formula & system & functional & remark & E$_{FS}$^seg, bulk MoSi$_2$ substitutional site to MoSi$_2$ fracture surface (negative if bound) [eV] \\
\hline
S on the Si site at the coincidence interface between tetragonal MoSi$_2$(110) and N-terminated TiN(111) & one impurity atom per 0.71 nm², near-coincidence match of 4:9 surface cells, in-plane rotation 0.1°, misfit accommodated by straining TiN 0.9% and 0.6% & r2SCAN & not checked against measurements; an idealized interface, with no sites tried inside the TiN; the fracture surfaces are metastable & -3.90 \\